Calculated properties

compound, space group, system, functional, remark, result
InGaO3, Cmc21, "+2% biaxial strain in the (010) plane, other dimensions held", LAK, -, me* 0.26 m0
Pd1 Se2 Ti6, "P-62m, no. 189", keeping the Zr6PdSe2 lattice, DFT-PBEsol, -, incompressibility 46 GPa
Nb2Ti4Cu3, P-3m1, -, DFT-PBEsol, -, D(E) averaged from about 0.2 eV below to about 0.2 eV above EF 0.908 states/eV per atom
Se1 Si1, "P6_3mc, no. 186", -, r2SCAN+rVV10, -, crystallographic density Dx 3.412 g/cm^3; mean nearest-neighbour distance 2.444 Å; a 4.653 Å; lattice constant c 5.558 Å; shortest Si nearest-neighbor distance 2.444 Å
Cu3 Fe1 Ni4, "P4/mmm, no. 123", -, PBEsol+DMFT, -, theoretical band gap 0.0 eV
Co1 P1 Te1, "P2_13, no. 198", -, DFT-PBEsol, -, theoretical band gap 0.3 eV
O8 Pd4 Sr1, "R-3m, no. 166", -, CHGNet 0.3.0 (machine-learned potential), without LO-TO splitting, highest-frequency Γ mode without LO–TO splitting 455 cm⁻¹
Cs6RbKAu4P4, Cm, -, DD-r2SCANH, -, theoretical band gap 1.6 eV